Computed values

We ran GLLB-SC on RbLiCuAs in P21/m and found that its CBM effective mass is 0.43 m_e.
When orthorhombic ThSeF2 in Pmmn (lattice fixed to that of ThSF2) is calculated with hybrid DFT (HSE06) (remark: doubtful), the CBM effective mass is 1.85 m_e.
We ran DFT (r2SCAN) on monoclinic Zn2Cd3MgSe6 in Cm and found that its CBM effective mass is 0.13 m_e.
When triclinic CuAg2PO4 in P1 (ε = +1.6% along [001], all other strain components zero) is calculated with DFT (r2SCAN), the CBM effective mass is 0.92 m_e.
When trigonal Sr3Sc3Ge2NbO14 in P321 is calculated with DFT (r2SCAN) (remark: doubtful), the CBM effective mass is 7.86 m_e.
We ran DFT (r2SCAN) on cubic As4GeS8 in F-43m (remark: doubtful: two programs disagree under PBEsol) and found that its CBM effective mass is 0.28 m_e.
When orthorhombic perovskite barium titanate (strained +1.8% in shear between [001] and [010]) is calculated with DFT (PBEsol), the CBM effective mass is 0.66 m_e. Experiment gives unstrained BaTiO3 (phase not stated) an electron mass of 10 m_e (smallest effective mass, slightly oxygen-deficient).
When tetragonal Lu2Sr2O5 in P4/mmm is calculated with MS2, the CBM effective mass is 0.37 m_e.
When trigonal LiGeBiSe3 in P3m1 is calculated with rev-vdW-DF2, the CBM effective mass is 0.26 m_e.
When monoclinic hafnium oxide in P21/c (-1.5% biaxial strain parallel to (001)) is calculated with mBJ, the CBM effective mass is 1.37 m_e.
We ran r2SCAN+D3(BJ)-ATM on triclinic C7H8O2Te in P-1 and found that its CBM effective mass is 2.37 m_e.
When Na2BaSrB2O6 in Cm (+2% biaxial strain in the (100) plane) is calculated with DFT (r2SCAN), the CBM effective mass is 0.53 m_e.